compound; symmetry; case; theory; remark; result; expt.
Al2NP; No. 160; (11-20) facet, thickness t = 5.2 Å; PBE; -; EA 4.36 eV; -
Hf2CN; R-3m; (11-20) surface, 4.8 Å film; PET-OMat-S (machine-learned potential); -; specific surface energy 3.20 J/m²; -
CoWP; No. 62; -; PET-OMAD-S (machine-learned potential); -; cell volume per atom 11.9 Å^3/atom; -
B11 ZrAg; No. 129; (001) facet, thickness t = 13.1 Å; r2SCAN; -; density of states within about 0.2 eV of the Fermi energy 0.968 states/eV per atom; -
ordered Na0.5Li1.5CO3; No. 12; -; PBE; -; "mass density 1.970 g/cc; average nearest-neighbor distance 1.557 Å; unit-cell parameter a 9.665 Å; cell length b 4.893 Å; cell length c 5.841 Å; lattice parameter β (conventional cell) 91.49 degrees"; -
LaYO3 (lanthanum yttrium oxide); No. 156; (11-20) facet, thickness t = 7.6 Å; LDA; doubtful: it includes the strain energy of another functional's geometry; specific surface energy 1.31 J/m²; -
MgSiN2 (magnesium silicon nitride); No. 166; -; PBE; doubtful: it includes the strain energy of another functional's geometry; E_form -0.84 eV atom⁻¹; -
romarchite (tin monoxide); -; isolated sheet, 3L; PBEsol; -; EA 3.91 eV; SnO (P4/nmm): electron affinity = 3.8 eV (printed film about 4 nm thick, UPS)
ordered W0.25Mo0.75Te2; No. 6; antimony dopant on a tellurium site (site 1 of 8), 12.5% Sb doping; WC; -; density of states within about 0.4 eV of the Fermi energy 0.332 states/eV per atom; -
ordered PbSe0.125S0.375Te0.5; No. 166; -; MACE-MPA-0 (machine-learned potential); -; incompressibility 42 GPa; -
Nb2N3; P-3m1; (10-10) surface, 10.4 Å film; LDA; -; density of states within about 0.2 eV of the Fermi energy 0.296 states/eV per atom; -
Mg2Mn3O8; C2/m; -; TPSS; -; total magnetic moment per atom 0.69 μB per atom; -
TiMoN2; P-6m2; (11-20) surface, 5.7 Å film; PBEsol; -; "average nearest-neighbor distance 2.032 Å; slab thickness between the outermost nuclei 4.163 Å; shortest interatomic distance 1.970 Å"; -
RhCo4; No. 87; -; RPBE; -; "density of states within about 0.2 eV of the Fermi energy 1.154 states/eV per atom; degree of spin polarisation around EF -66.85 %; maximum local spin moment 1.731 Bohr magnetons"; -
In3PAsSb; No. 156; -; PET-MAD-S 1.6+D3(BJ) (machine-learned potential); without LO-TO splitting; ω_max(Γ) 306 cm^-1; -
ordered Sn0.25Ge0.75; No. 156; antimony dopant on a germanium site (next to 4 Ge), substitution level 1/27; r2SCAN; doubtful; density of states within about 0.4 eV of the Fermi energy 0.132 states/eV per atom; -
NiClI; No. 160; isolated sheet, 3L; MS2; -; theoretical electronic band gap 0.00 eV; -
Ta2O5 (tantalum pentoxide); No. 65; titanium dopant on a tantalum site, substitution level 1/8; PBEsol; -; "unit-cell parameter a 3.840 Å; cell length b 12.95 Å; cell length c 3.865 Å; mean distance between the dopant and its 6 nearest neighbours 1.980 Å; change in cell volume per atom -0.637 %"; -
ordered HfS0.5Se1.5; No. 6; isolated sheet, 2L; r2SCAN+D3(BJ); doubtful; VBM depth below vacuum 6.02 eV; -
ThSiO4; I41/amd; -; r2SCAN+D3(BJ); -; E_form -3.66 eV atom⁻¹; formation enthalpy = -3.6577 eV/atom (thorite, 298.15 K)
ordered W0.5Mo0.5S1.5Se0.5; No. 6; isolated sheet, 2L; PBE+D3(BJ); doubtful; CBM effective mass 0.51 mₑ; -
SnGeSi; P-3m1; B substituting for Si, 1 in 8; PBE; -; density of states within about 0.4 eV of the Fermi energy 0.118 states/eV per atom; -
ordered Mg0.25Cd0.25Zn0.5O; No. 38; (010) facet, thickness t = 7.9 Å; r2SCAN; -; "average nearest-neighbor distance 1.910 Å; slab thickness between the outermost nuclei 6.917 Å; shortest interatomic distance 1.867 Å"; -
Mo2SeTe3; P3m1; neutral Se vacancy, 24-atom cell; B3LYP; doubtful: the run may have ended in a false, metastable or unconverged electronic or spin state; "theoretical energy gap between occupied and unoccupied states 0.000 eV; net μ_spin per cell 0.500 Bohr magnetons; maximum local spin moment 0.170 Bohr magnetons"; -
YScInN3; I4mm; -; PBEsol; -; E_form -1.22 eV atom⁻¹; -
NiFe; -; (001)-oriented film, t_film ≈ 8 Å, surface ∥ parent {311}_cubic, outermost Fe → Mn; LDA (VWN); -; "density of states within about 0.2 eV of the Fermi energy 1.055 states/eV per atom; degree of spin polarisation around EF -24.96 %; maximum local spin moment 3.382 Bohr magnetons"; -
Rh2Cu; No. 140; (101) facet, thickness t = 9.1 Å; PBE; -; total magnetic moment per atom 0.09 μB per atom; -
ordered InP0.5Sb0.5; No. 160; (11-20) facet, thickness t = 4.4 Å; PBEsol; -; VBM depth below vacuum 5.09 eV; -
Sr2TiSnO6; I4/m; (100) surface, 8.3 Å film; LDA; -; VBM depth below vacuum 6.53 eV; -
CoPd; Pmmn; (100) surface, 9.2 Å film; PBEsol; -; "density of states within about 0.2 eV of the Fermi energy 1.075 states/eV per atom; degree of spin polarisation around EF -69.00 %; maximum local spin moment 2.037 Bohr magnetons"; -
ordered Ga0.75Al0.25As0.125P0.625Sb0.25; No. 6; -; PBE; -; cell volume per atom 23.3 Å^3/atom; -
PdNiGe2; No. 31; (100) facet, thickness t = 5.3 Å; PBE; -; E_vac − EF 4.35 eV; -